First-principles data

DFT-PBE predicts that Ge5C3 (space group Pmm2) has a DOS near EF (about ±0.4 eV) of 0.114 states/eV per atom.